First-principles data

DFT-LDA run on monoclinic ordered Hf0.5Zr0.5Se3 (Pm, No. 6), 2D form, 1L finished: calculated E_g^dir = 0.456 eV
GGA-PBEsol run on GeSi5 (Pm), Ga substituting for Si (site 1 of 10), 5% Ga finished: a-axis length = 6.707 angstrom, cell parameter along the b axis = 3.880 angstrom, unit-cell edge length c = 9.539 angstrom, average distance from the impurity site to the 4 nearest atoms = 2.407 angstrom, relative change in mean atomic volume = 0.694 %
Stillinger-Weber (force field) run on trigonal cadmium zinc selenide CdZn2Se3 (P3m1, No. 156) finished: average volume per atom = 24.3 Å3/atom
revPBE run on Li3TlSe3 (Pm-3m) finished: bulk modulus B = 32 GPa
GGA-PBEsol run on 6R-TaS2, 2D form, 4-layer slab finished: average DOS within approximately ±0.2 eV of the Fermi level = 0.576 states/eV per atom
GGA-PBE run on tetragonal potassium cadmium antimonide KCdSb (P4/nmm, No. 129) finished: calculated energy band gap = 0.00 eV
r2SCAN meta-GGA run on ZrO2 (Ccce), F substituting for O, under +1.5% of biaxial strain in the (110) plane, 25% F (remark: doubtful: the moment doesn't fit the electron count, so bands are partly filled on this k-mesh) finished: total spin moment per cell = 0.867 Bohr magnetons, maximum local spin moment = 0.432 Bohr magnetons
GGA-PBEsol run on hexagonal gold sulfide AuS (10-10) (P63mc, No. 186), t_film = 9.9 Å finished: average nearest-neighbour interatomic distance = 2.365 angstrom, vertical distance between the film's topmost and bottommost nuclei = 8.029 angstrom, separation of the closest pair of atoms = 2.316 angstrom
PET-OMat-S (machine-learned potential) run on tetragonal YBiO2Te (I4mm, No. 107), neutral Y_i, supercell size: 25 atoms, reference: pure elements finished: formation energy = -0.65 eV
PBE+D2 run on tetragonal intermetallic NiAl4 (I4/m, No. 87) (remark: doubtful: it includes the strain energy of another functional's geometry) finished: formation enthalpy = -0.17 eV per atom
HSE06 hybrid DFT run on monoclinic Si2GeO6 (C2, No. 5), Ga_Si, 1 out of 8 finished: calculated maximum gap around the Fermi energy = 5.358 eV, calculated occupied-unoccupied gap = 0.306 eV, total spin moment per cell = 1 Bohr magnetons, maximum local spin moment = 0.244 Bohr magnetons
DFT-LDA run on orthorhombic K4Ag2SbBi (Amm2, No. 38) finished: conduction-band effective mass = 0.19 mₑ
GGA-PBE run on kesterite-type SnZnCu2S4 finished: calculated maximum gap around the Fermi energy = 0.300 eV, calculated occupied-unoccupied gap = 0.179 eV
optB86b-vdW run on orthorhombic HfK4CS6 (010) (Imm2, No. 44), t_film = 11.3 Å (remark: doubtful: it includes the strain energy of another functional's geometry) finished: surface formation energy = 0.30 J m⁻²
r2SCAN meta-GGA run on In7As6Sb (I-4m2), neutral In vacancy (site 4 of 4), 28-atom cell, from the pure elements finished: formation energy = 2.88 eV
GGA-PBEsol run on purple plague (Al2Au) (Fm-3m, No. 225), Zn_Au, 1 out of 16 (remark: doubtful) finished: average DOS within approximately ±0.4 eV of the Fermi level = 0.320 states/eV per atom
r2SCAN meta-GGA run on delafossite CuLaO2 (11-20), t_film = 3.9 Å finished: E_vac − E_CBM = 1.51 eV
AM05 run on tetragonal YSi2NbO8 (I-4, No. 82), P_O (site 1 of 2), 1 out of 16 finished: total spin moment per cell = 1 Bohr magnetons, maximum local spin moment = 0.593 Bohr magnetons
LAK run on GeBiSbTe4, 2D form finished: VBM depth below vacuum = 5.16 eV
GGA-PBE run on orthorhombic lithium phosphide LiP5 (100) (Pna21, No. 33), t_film = 10.5 Å finished: VBM depth below vacuum = 4.47 eV
PBE+D3(BJ) run on monoclinic ordered WS1.25Se0.75 (Cm, No. 8), 2D form, 1L (remark: doubtful) finished: E_vac − E_CBM = 3.35 eV
r2SCAN meta-GGA run on luzonite AlGa3As4 (P-43m) finished: a-axis length = 5.670 angstrom
GGA-PBEsol run on L10 FeNi (P4/mmm, No. 123), neutral B_i, 32-atom host supercell finished: greatest distance moved by any host atom = 0.147 angstrom
GGA-PBE run on Mo4BCP2 (P-3m1), S substituting for P, 1 in 8 finished: substitution energy = 0.21 eV
PBE+rVV10L run on Ge3Si7 (Imm2), neutral Ge-on-Si antisite (site 4 of 4), 30-atom cell, Si-rich (remark: doubtful: it includes the strain energy of another functional's geometry) finished: formation energy = -0.05 eV
DFT-LDA run on monoclinic ordered Zr0.5Ti0.5O2 (010) (Pc, No. 7), t_film = 4.9 Å finished: VBM depth below vacuum = 8.00 eV
GGA-PBE run on monoclinic Co2PdPtSiGe3 (Pm, No. 6) finished: calculated energy band gap = 0.00 eV
r²SCAN+D3(BJ) run on trigonal GeSSe (P3m1, No. 156) finished: calculated energy band gap = 0.34 eV
DFT-LDA run on tetragonal ordered Ge0.5Si0.5O2 (I41md, No. 109) (remark: doubtful: it includes the strain energy of another functional's geometry) finished: formation enthalpy = -2.53 eV per atom
HSE06 hybrid DFT run on hexagonal Na6SbBi (11-20) (P-6m2, No. 187), t_film = 10.7 Å finished: calculated energy band gap = 0.75 eV
GGA-PBEsol run on CoAg (P-6m2), (11-20) surface, 4.0 Å film finished: net magnetization = 0.90 μB/atom
DFT-LDA run on cubic B4SbAs3 (P-43m, No. 215) finished: formation enthalpy = 0.11 eV per atom